Calculated properties

Compound & System & Functional & Remark & Result \\
\hline
one vanadium atom on free-standing graphene with a six-atom hole (one ring) whose 6 rim atoms each carry one fluorine atom & at the first-order saddle point of the penetration path & r2SCAN+rVV10 & - & energy cost of deforming the sheet 2.46 eV \\
one Sr atom on free-standing monolayer 1T-PtSe2 with one Pt vacancy & at the transition state for passing through & r2SCAN+rVV10 & - & energy cost of deforming the sheet 1.47 eV \\
single Sr atom on freestanding 1H-phase WS$_2$ monolayer with both S atoms removed from each of two neighbouring columns & at the first-order saddle point of the penetration path & r2SCAN+rVV10 & - & energy cost of deforming the sheet 3.65 eV \\
one N atom on free-standing monolayer h-BN with a four-atom hole (one N and its three neighbours) whose 6 rim atoms are replaced by O & at the maximum of the minimum-energy path through the sheet & r2SCAN+rVV10 & changing places with one of the sheet's atoms may be far easier & substrate deformation energy 0.02 eV; net magnetic moment 3 μ_B \\
individual Nb atom on a free-standing 1H-MoSe$_2$ membrane with a hole of one Mo atom and the six Se atoms bonded to it & at the first-order saddle point of the penetration path & r2SCAN+rVV10 & - & energy cost of deforming the sheet 1.24 eV \\